| Compound | Symmetry | Case | Theory | Remark | Calculated energy gap [eV] | experiment |
|---|---|---|---|---|---|---|
| Mg5SnO6 | Cmmm, #65 | at 5 GPa | PBEsol | - | 0.00 | - |
| In3Ga2AlP6 | Cm, #8 | +1% uniaxial strain along [100] | PBE0@PBE | - | 2.27 | - |
| SnWO5 | Pmn2_1, #31 | -3% biaxial strain in the (010) plane | PBE0@PBE | - | 3.48 | - |
| Cu2ScGaO4 | P-3m1, #164 | - | HSE06 | - | 1.66 | - |
| GeSiN2O | Cc, #9 | +1.5% biaxial strain in the (100) plane | PBE | - | 3.46 | - |
| BiAlO3 | R3m, #160 | +1.5% biaxial strain in the (0001) plane | HSE06@PBE | - | 4.00 | - |
| BaSrTi2O6 | P4mm | -1.6% biaxial strain in the (001) plane | PBE | - | 1.90 | Ba0.5Sr0.5TiO3 (alloy, Pm-3m): optical gap 3.96 eV (film) |
| W3Ta3PtAg | Pmmm, #47 | - | r²SCAN+SOC | - | 0.00 | - |
| Cd4GeS6 | Cc, #9 | on the lattice of Cd4SiS6 | HSE06 | - | 2.52 | unstrained Cd4GeS6 (Cc): band gap 2.49 eV (single crystal, direct, photocurrent quantum yield spectra) |
| HfTiO4 | Pc, #7 | +0.75% uniaxial strain along [001] | r²SCAN | - | 3.58 | HfTiO4 (orthorhombic, Pbcn): optical gap 3.42 eV (nanostructure, nanocrystalline sputtered film, allowed indirect transition, optical transmission) |
| AlIn2N3 | C2/m, #12 | - | rev-vdW-DF2 | doubtful: the gap is so narrow that the bands may be crossed or inverted | 0.08 | - |
| SnGeSiSe6 | P2, #3 | - | PBEsol+D3(BJ) | - | 0.23 | - |